Computed values

α-quartz SiO2(10-10) with 7.6 vicinal silanols per nm², band of the O-H stretch of hydrogen-bonded OH bonded to Si (the higher in wavenumber of 2 such; one mode per cell) at the reacting site after the step O-H* + HfCl4 → O-HfCl3* + HCl, 1.3 nm² per periodic cell | r2SCAN+rVV10 (remark: such values missed their lab check in r2SCAN+rVV10; the product may have lower forms; rough for a hydrogen-bonded group) | anharmonic wavenumber (Morse estimate) 3322 cm-1